Crystal, Space group, Method, Enthalpy of formation [eV/atom]
Cs2AlH5, P4/mmm, r²SCAN, -0.32